DFT results

r²SCAN+rVV10 predicts that strontium titanium hafnium oxide (SrTi2HfO6) in P4/mmm, #123 has a density of states within about 0.2 eV of the Fermi level of 0.467 states/eV per atom.
rev-vdW-DF2 gives ZrWS3Se in Pm, #6 (uniaxially strained by +3% along [001]) a density of states within about 0.2 eV of the Fermi level of 0.578 states/eV per atom, an energy relative to the unstrained cell of 7.488 meV/atom and a uniaxial stress, positive in tension of 3.936 GPa.
r²SCAN+D3(BJ) predicts that NdOI in P4/nmm, #129 (constrained to the NdOAt lattice) (remark: doubtful: the cell isn't fully relaxed) has a density of states within about 0.2 eV of the Fermi level of 1.224 states/eV per atom, a spin polarisation near the Fermi level of 100 % and a largest spin moment on one atom of 2.732 μB.
PBEsol+SOC gives cubic Laves phase YNi2 a density of states within about 0.2 eV of the Fermi level of 0.515 states/eV per atom.
OFR2 gives MgScIr4 in F-43m (+0.5% uniaxial strain along [111]) a density of states within about 0.2 eV of the Fermi level of 0.874 states/eV per atom.
DFT-HSE06 gives intermetallic TaCoGa2 in Cmcm, #63 a density of states within about 0.2 eV of the Fermi level of 0.271 states/eV per atom, a shear modulus (Hill average) of 74.47 GPa, a Young's modulus (Hill average) of 197.5 GPa, a Poisson's ratio (Hill average) of 0.326, a longitudinal speed of sound in a polycrystal of 5.062 km/s and a transverse speed of sound in a polycrystal of 2.574 km/s.
DFT (LDA) gives intermetallic Ni2AgCuAl6 in P3m1, #156 a density of states within about 0.2 eV of the Fermi level of 0.210 states/eV per atom.
DFT-r2SCAN gives intermetallic RhPd5 in Cmmm, #65 a density of states within about 0.2 eV of the Fermi level of 1.953 states/eV per atom, a shear modulus (Hill average) of 54.69 GPa, a Young's modulus (Hill average) of 150.3 GPa, a Poisson's ratio (Hill average) of 0.374, a longitudinal speed of sound in a polycrystal of 4.774 km/s and a transverse speed of sound in a polycrystal of 2.140 km/s.
SCAN predicts that intermetallic YPdHg in P-62m, #189 has a density of states within about 0.2 eV of the Fermi level of 0.616 states/eV per atom.
TM gives RuIrCo in P3m1 a density of states within about 0.2 eV of the Fermi level of 0.975 states/eV per atom, a spin polarisation near the Fermi level of -5.97 % and a largest spin moment on one atom of 1.726 μB.
mTASK predicts that Ta (elemental tantalum) in Pm-3n, #223 has a density of states within about 0.2 eV of the Fermi level of 0.629 states/eV per atom.
MS0 predicts that tin zinc nitride (Sn2ZnN) in P63/mmc, #194 (remark: doubtful) has a density of states within about 0.2 eV of the Fermi level of 0.368 states/eV per atom.
DFT (LDA) predicts that In5GeS4 in I4/m has a density of states within about 0.2 eV of the Fermi level of 0.258 states/eV per atom.
HSE12s gives intermetallic TiMnPd6 in P4/mmm, #123 a density of states within about 0.2 eV of the Fermi level of 0.454 states/eV per atom, a spin polarisation near the Fermi level of -15.84 % and a largest spin moment on one atom of 4.563 μB.
DFT-r2SCAN predicts that LaMnOTe2 in C2/m, #12 has a density of states within about 0.2 eV of the Fermi level of 0.215 states/eV per atom, a spin polarisation near the Fermi level of 71.52 % and a largest spin moment on one atom of 4.290 μB.
DFT-PBEsol gives niobium nickel silicide (NbNi2Si) in Fm-3m, #225 a density of states within about 0.2 eV of the Fermi level of 0.514 states/eV per atom, a mean Fermi velocity of 4.606 10⁵ m/s, an elastic constant C11 of 223.3 GPa, an elastic constant C12 of 224.5 GPa and an elastic constant C44 of 27.98 GPa.